DFT results

- ZrZn3 (space group P63/mmc), W substituting for Zr, 1 out of 6: PBEsol ΔE_sub 2.41 eV
- In2BiO5 (110) (space group C2/c), 10.0 Å thick film: PBEsol+D3(BJ) (remark: doubtful: it includes the strain energy of another functional's geometry) specific surface energy 1.68 J/m2
- FeCo4Ni2 (11-20) (space group R3m), 4.9 Å thick film: r2SCAN DOS within ~0.2 eV of EF 0.805 states/eV per atom, spin polarization near the Fermi level -61.63 %, maximum atom-resolved spin moment 3.267 μB
- RbPdF6, (11-20) surface slab, around 8 Å in thickness, indices relative to the ordered structure's axes, outermost F exchanged for Cl: r2SCAN (remark: doubtful: the average over energy may be far from the value at the Fermi level itself, and can even change the other way) DOS within ~0.2 eV of EF 0.699 states/eV per atom
- CaYSeS (space group R3m), neutral Se vacancy defect, supercell of 28 atoms: HSE06 DOS within ~0.4 eV of EF 0.326 states/eV per atom
- BaAl2Ge2 (space group I4/mmm), Ga substituting for Ge, 1 out of 10: PBEsol lattice parameter a 4.316 angstrom, unit cell dimension c 12.07 angstrom, ⟨d⟩ from the doped site to its 4 NNs 2.638 angstrom, ΔV_atom/V_atom -0.971 %
- Pt4Ag5 (space group I4/mmm), Cu substituting for Pt, 1 out of 12: HSE06 DOS within ~0.4 eV of EF 0.356 states/eV per atom
- V4W3Mn (110) (space group P4/mmm), 8.5 Å thick film: r2SCAN+rVV10 DOS within ~0.2 eV of EF 0.785 states/eV per atom
- Ga2TaSbO8 (space group Cmmm): HSE06 calculated largest gap near EF 3.423 eV, calculated energy separation between the highest filled and lowest empty states 3.423 eV
- InNiO3 (space group R3c): PBEsol maximum atom-resolved spin moment 0.473 μB
- Ca3Pt2Ga9 (space group C2/m), Mg substituting for Ca (16-fold site), 1 out of 6: r2SCAN+D3(BJ)+SOC DOS within ~0.4 eV of EF 0.287 states/eV per atom
- Ca4PtAu (space group P4/mmm): r2SCAN volume 29.4 Å3/atom
- Ta2WCo9 (space group P-3m1): PBEsol C33 552.0 GPa, C44 146.9 GPa, νH 0.260, speed of sound (longitudinal, polycrystalline) 6.216 km s⁻¹, transverse elastic wave velocity in the polycrystal 3.542 km s⁻¹, θD from elastic constants 520.4 K
- RuCu3O6 (space group R-3), Os substituting for Ru (site 2 of 2), 1 out of 4: r2SCAN (remark: doubtful: the cells may be in different spin or electronic states, so their differences needn't come from the stated change) DOS within ~0.4 eV of EF 0.343 states/eV per atom, spin polarization near the Fermi level 26.57 %, total spin moment ms of the cell 4.015 μB, maximum atom-resolved spin moment 1.415 μB
- Ir2PtNiAl4 (space group P4mm), Ru substituting for Ir (8-fold site), 1 out of 8: r2SCAN ΔE_sub 0.12 eV
- 211 MAX phase V2AlC: LDA DOS within ~0.4 eV of EF 0.542 states/eV per atom